Calculated properties

- Si dangling bond with mixed back-bonding (two C, one N) near nitrided-SiO$_{2}$-covered 4H-SiC(11$\bar{2}$0), 0.6 Å into the 4H-SiC from interface 1, total charge +1, reaction: among the atoms of Si-H, a step that forms C-H: HSE (remark: one path at one site in one model; the end differs between HSE06 and r2SCAN; this method missed its lab check) energy of the final state relative to the neutral passivated site alone and a hole at the valence edge of 4H-SiC 1.99 eV